Calculations on monoclinic Mo3VTeSSe6 in Pm with r²SCAN-L yield a density of states within about 0.4 eV of the Fermi energy of 0.383 states/eV per atom.
Calculations on the (11-20) surface of Sc2O in P-3m1 (8.0 Å film) with DFT (PBEsol) yield a γ_surf of 1.35 J m-2.
Calculations on a neutral H interstitial in Y2ScGaN4 in C2/m (32-atom cell, from the pure elements) with SCAN+rVV10 (remark: doubtful: it includes the strain energy of another functional's geometry) yield an E_f of 0.40 eV.
Calculations on orthorhombic Ag3PSe4(100) surface in Pmn21 (15.7 Å film) with DFT (r2SCAN) yield a mean distance to the closest neighbouring atom of 2.368 angstrom, a geometric slab thickness excluding atomic radii of 15.78 angstrom and a shortest interatomic distance d_min of 2.183 angstrom.
With DFT (PBEsol), we obtain for trigonal KAgRuCl6 in P312 a Hill-averaged shear modulus G_H of 5.82 GPa, a Hill-averaged Young's modulus of 15.57 GPa, an elastic constant C11 of 33.07 GPa and an elastic constant C12 of 20.04 GPa.
Calculations on neutral C on the N site (C_N) in a sheet of CuC4N2H4Cl2 (26-atom cell) with WC yield an EA of 4.84 eV.
With DFT (r2SCAN), we obtain for a Zn-on-In substitution (Zn_In) (next to 2 Ca, 8 In and 2 Rh) in orthorhombic CaRhIn4 in Pmma (1 in 16) a substitution energy of 0.28 eV.
With TM, we obtain for monoclinic Li2ScSbS4 in P2/m an electron band mass of 0.71 m₀.
Calculations on cubic SrLaAuGe(110) surface in F-43m (7.9 Å film) with hybrid DFT (HSE06) yield a theoretical band gap E_g of 0.00 eV.
With hybrid DFT (HSE06), we obtain for a Nb-on-Hf substitution (Nb_Hf) in cubic HfSb in P213 (1 in 16) (remark: doubtful: it includes the strain energy of another functional's geometry) a substitution energy of 0.69 eV.
Calculations on orthorhombic AuCu4Mg2Zn2 in Imm2 with SevenNet-l3i5 (machine-learned potential) yield a ΔE_f of -0.16 eV per atom.
Calculations on a Cr-on-Fe substitution (Cr_Fe) (site 1 of 2) in monoclinic Cs6Fe2O5 in Cm (1 in 4) with DFT (PBEsol) yield a net spin magnetisation per cell of 2 μB and a highest spin magnetic moment among all atomic sites of 2.947 μB.
With r²SCAN+rVV10, we obtain for monoclinic ordered W0.25Mo0.75S0.5Se1.5 in Pm a cell parameter a of 5.659 angstrom, a lattice constant b of 3.270 angstrom and a unit cell dimension c of 13.00 angstrom.
With rVV10, we obtain for a sheet of In2Ga2Se3Te in Pm (2 layers) a cleavage energy E_cl of 0.34 J m-2.
With hybrid DFT (HSE06), we obtain for CsMg2Cd2As3 in Pmmm a theoretical largest energy gap near the Fermi level of 1.319 eV and a theoretical ε(lowest unoccupied) − ε(highest occupied) of 1.319 eV.
With hybrid DFT (HSE06), we obtain for a neutral He interstitial defect (He_i) in hexagonal Y3NiZn2Al3 in P-62m (27-atom cell) a density of states within about 0.4 eV of the Fermi energy of 0.432 states/eV per atom.
With DFT (PBEsol), we obtain for orthorhombic InAlBSb3 in Imm2 an isotropic aggregate V_S of 2.277 km s⁻¹ and a Debye temperature from elastic constants of 253.3 K.
With B3PW91, we obtain for Ba2AuS2Cl in C2/m (remark: doubtful: the cells may differ in a second way, such as a distortion that only some of them made, so their differences needn't come from the stated change) a theoretical band gap E_g of 3.85 eV.
Calculations on tetragonal ordered Mg0.5Zn0.5S(110) surface in I-42d (5.9 Å film) with BLYP (remark: doubtful: it includes the strain energy of another functional's geometry) yield a γ_surf of 0.48 J m-2.
With SevenNet-l3i5 (machine-learned potential), we obtain for a neutral vacancy on the Th sublattice (V_Th) (next to 1 N and 3 O) in trigonal Th2NAsO in P3m1 (30-atom cell, from the pure elements) an E_f of 6.29 eV.
With optB88-vdW, we obtain for the (11-20) surface of ZrNbCAs in P-3m1 (8.4 Å film) (remark: doubtful: the differences between the cells may be largely numerical noise or rounding) a workfunction of 4.17 eV.
With DFT (PBEsol), we obtain for an In-on-Te substitution (In_Te) in monoclinic KTeOF3 in P21 (25% In) a cell parameter a of 5.802 angstrom and a mean dopant–neighbour distance over the 4 closest atoms of 2.052 angstrom.
Calculations on monoclinic MoWVReTe8 in Cm with hybrid DFT (HSE06) (remark: doubtful: it includes the strain energy of another functional's geometry) yield an enthalpy of mixing ΔH_mix from the Imm2 end members Mo2VReTe8 and W2VReTe8 of -0.647 meV atom⁻¹.
Calculations on rhombohedral Ba2NiCu in R3m with MACE-MPA-0 (machine-learned potential) yield a Hill-averaged shear modulus G_H of 5.76 GPa, a Hill-averaged Young's modulus of 14.76 GPa, an elastic constant C11 of 34.01 GPa, an elastic constant C12 of 13.54 GPa, an elastic constant C13 of 1.76 GPa and an elastic constant C33 of 13.75 GPa.
Calculations on rhombohedral Ti3CrN4 in R-3m with DFT (PBEsol) yield a ΔE_f of -1.58 eV per atom.
Calculations on monoclinic ordered CuZn1.5Hg0.5BSe4 in C2 with DFT (r2SCAN) yield a hole effective mass (harmonic mean over directions) of 0.288 m₀ and an enthalpy of mixing ΔH_mix from the I-4 end members CuHg2BSe4 and CuZn2BSe4 of 0.118 meV atom⁻¹.
With DFT (PBEsol), we obtain for a Co-on-Fe substitution (Co_Fe) (site 2 of 2) in rhombohedral Fe2TlSnO6 in R3 (1 in 8) (remark: doubtful) a substitution energy of 0.86 eV.
Calculations on tetragonal Ba2In3Ga4Sn in P-4m2 with r²SCAN+D3(BJ)-ATM+SOC yield a density of states within about 0.4 eV of the Fermi energy of 0.312 states/eV per atom.
Calculations on Ti3VC3 in Cmcm with DFT (r2SCAN) yield a cell parameter a of 8.277 angstrom, a lattice constant b of 8.652 angstrom, a unit cell dimension c of 4.354 angstrom, a mass density of 4.912 g/cm³, a mean distance to the closest neighbouring atom of 2.022 angstrom and a shortest interatomic distance d_min of 1.953 angstrom.
With DFT (r2SCAN), we obtain for tetragonal Hf3FeRh2(110) surface in P4/mmm (8.8 Å film) a total magnetic moment per atom of 0.18 Bohr magnetons per atom.
With SG4, we obtain for rhombohedral Sc4Rh2CuZn(10-10) surface in R-3m (6.6 Å film) a density of states within about 0.2 eV of the Fermi energy of 0.800 states/eV per atom.
With DFT (r2SCAN), we obtain for Hf substituting for Ti (site 2 of 4) in Ti5NbC3 in C2/m (1 in 20) a cell parameter a of 9.580 angstrom, a lattice constant b of 7.101 angstrom, a unit cell dimension c of 7.874 angstrom, a mean dopant–neighbour distance over the 3 closest atoms of 2.224 angstrom and a relative change in volume per atom of 0.960 %.